Calculations on the reaction O-H* + AlMe3 → O-AlMe2* + CH4 (first ligand exchange) on α-cristobalite SiO$_{2}$(101) with 2.4 OSi(CH3)3 nm⁻² and 2.4 OH nm⁻² (1.63 nm² cell) with rev-vdW-DF2//r2SCAN+rVV10 (remark: r2SCAN+rVV10 missed its lab check on barriers) yield an energy barrier relative to the adsorbed reactants of 0.46 eV, an E$_{TS}$ relative to the separated reactants of -0.36 eV and an E(TS) − E(adsorbed products) of 1.49 eV.